Calculated properties

We ran DFT-r2SCAN on strontium bismuth osmium oxide (SrBiOsO6) (space group P-31c) and found that its Sr 4d projected DOS at the Fermi level (states/eV per Sr atom) is 0.079, its Bi 6s projected DOS at the Fermi level (states/eV per Bi atom) is 0.007, its Bi 6p projected DOS at the Fermi level (states/eV per Bi atom) is 0.12, its Os 5d projected DOS at the Fermi level (states/eV per Os atom) is 1.84 and its O 2p projected DOS at the Fermi level (states/eV per O atom) is 0.28.
We ran DFT-r2SCAN on La4Cd3Tl (space group R-3m) and found that its La 5d projected DOS at the Fermi level (states/eV per La atom) is 1.16, its La 4f projected DOS at the Fermi level (states/eV per La atom) is 0.14, its Cd 4d projected DOS at the Fermi level (states/eV per Cd atom) is 0.012, its Tl 6s projected DOS at the Fermi level (states/eV per Tl atom) is 0.036 and its Tl 6p projected DOS at the Fermi level (states/eV per Tl atom) is 0.80.